We ran r²SCAN on Ru at the Σ5 (001) twist grain boundary in bcc Mo (one segregated atom for every 0.99 nm² of boundary) (remark: not checked against measurements) and found that its free-surface segregation energy from a substitutional site in bulk Mo (negative if bound) (solute at its most stable site on either fracture surface) is -1.03 eV.